Within PBEsol on HSE06 geometries, Sc_Ga–N_i in wurtzite GaN (P6_3mc) (charge +1, spin 1, about Cs symmetry, nucleus: Ga with 4 N at 1.90 to 1.93 Å, 1.93 Å from the atom with the most spin) is found to have a quadrupole coupling eQVzz/h of ⁶⁹Ga of 38.9 MHz and a net spin on the atom (in its Voronoi cell) of 0.043 electrons.